Calculated properties

| Compound | Space group | Case | Method | Remark | Result | lab value |
|---|---|---|---|---|---|---|
| S4 Sn1 Zr1 | C2/m, No. 12 | Sn_i× center, 36-atom supercell, referenced to the pure elements | MACE-MPA-0+D3(BJ) (machine-learned potential) | - | ΔEf 0.28 eV | - |
| Cd5ZnSe4Te2 | P3m1 | Cl substituting for Se (site 2 of 4), 1 in 16 | HSE06 hybrid DFT | - | calculated largest energy gap near the Fermi level 0.614 eV; calculated HOMO-LUMO gap 0.000 eV | - |
| Co2 Ga4 Hf3 | P-6, No. 174 | Sn_Ga center (9-fold site), 12.5% Sn substitution | DFT-LDA | - | near-Fermi-level density of states (DOS, window half-width ≈ 0.4 eV) 0.468 states/eV per atom | - |
| Bi1 C3 Ti4(11-20) slab | R-3m, No. 166 | film thickness 4.7 Å | HSE06 hybrid DFT | - | near-Fermi-level density of states (DOS, window half-width ≈ 0.2 eV) 0.304 states/eV per atom | - |
| Pr2O2S (praseodymium oxysulphide) | P-3m1, No. 164 | - | HISS | - | magnetic moment 0.80 μ_B/atom | - |
| Cr4 V3 | R3m, No. 160 | - | GGA-PBEsol | - | cell volume per atom 11.8 Å^3/atom | - |
| Ag1 Ca1 Ga1 Mg1 | F-43m, No. 216 | - | r2SCAN meta-GGA | - | near-Fermi-level density of states (DOS, window half-width ≈ 0.4 eV) 0.414 states/eV per atom | - |
| ordered Y2Hf0.5Ti0.5IrSi2 | I-42m, No. 121 | - | GGA-PBEsol | doubtful | near-Fermi-level density of states (DOS, window half-width ≈ 0.4 eV) 0.773 states/eV per atom; largest local magnetic moment (spin contribution) 0.080 Bohr magnetons; mixing energy relative to Y2TiIrSi2 and Y2HfIrSi2 in the P-4m2 structure 6.943 meV per atom | - |
| Ni2 Pd1 Si2 | P4/mbm, No. 127 | - | HSE06 hybrid DFT | - | ΔHf -0.63 eV atom⁻¹ | - |
| Cs2 F5 Mn1 | P4/mmm, No. 123 | - | r2SCAN meta-GGA | not the ground state | unit-cell edge length a 6.370 Å; length of lattice vector c 4.272 Å | a = 6.42, c = 4.229 Å (298 K, X-ray diffraction) |
| Mo2 Nb1 Si6 | C222, No. 21 | Nb_Mo× center, cell size N_atoms = 36 | MVS | - | near-Fermi-level density of states (DOS, window half-width ≈ 0.4 eV) 0.241 states/eV per atom | - |
| W2B | I4/mcm | Ga substituting for W, 1 in 16 | r2SCAN meta-GGA | - | near-Fermi-level density of states (DOS, window half-width ≈ 0.4 eV) 0.456 states/eV per atom | - |
| MgGa2HfO6 | R3 | neutral Cu interstitial, 40-atom cell | GGA-PBEsol | doubtful | calculated largest energy gap near the Fermi level 1.051 eV | - |
| Cl7 Nb3 Te1 | - | V_Cl× center (site 2 of 3) in a sheet, cell size N_atoms = 33 | r2SCAN meta-GGA | doubtful | ionisation energy 4.82 eV | - |
| Ca1 Si1 Sr1(110) slab | F-43m, No. 216 | film thickness 7.8 Å | HSE06 hybrid DFT | - | average nearest-neighbour interatomic distance 3.108 Å; film thickness measured between the outermost atomic centers 5.417 Å; minimum interatomic distance 3.033 Å | - |
| titanite-type CaGe2O5 | C2/c | Te substituting for Ge (4-fold site), 1 in 8 | HSE06 hybrid DFT | - | calculated largest energy gap near the Fermi level 3.592 eV; calculated HOMO-LUMO gap 3.592 eV | - |
| ordered HgSe0.125Te0.875 | P-42m, No. 111 | - | r2SCAN meta-GGA | - | unit-cell edge length a 6.536 Å; length of lattice vector c 13.01 Å | - |
| Ta2Mo3S5Se5 | Cm | sheet, 1 layer | HISS | - | near-Fermi-level density of states (DOS, window half-width ≈ 0.2 eV) 0.265 states/eV per atom | - |
| Ba6 Pt1 Sb2 | P31m, No. 157 | - | r2SCAN+SOC | - | near-Fermi-level density of states (DOS, window half-width ≈ 0.4 eV) 0.883 states/eV per atom | - |
| Mo1 W2 | Cmcm, No. 63 | - | LDA (VWN) | - | calculated E_gap 0.00 eV | - |
| ordered GaAs0.8Sb0.2 | I-4, No. 82 | - | GGA-PBEsol | doubtful: the gap is so narrow that the bands may be inverted | direction-averaged hole mass mh (harmonic mean) 0.050 m_0 | - |
| Ba2 Bi3 Pd4 Sr1 | C222, No. 21 | Pb_Bi center (5-fold site), on 1 of 9 sublattice sites | HSE06 hybrid DFT | - | substitution energy E_sub 0.40 eV | - |
| full-Heusler HfNi2Sn | Fm-3m | - | GGA-PBEsol | - | calculated E_gap 0.00 eV | band gap 0 eV (Heusler, a metal, no gap) |
| Au8CuGe2 | C2/m | - | HISS | - | calculated E_gap 0.00 eV | - |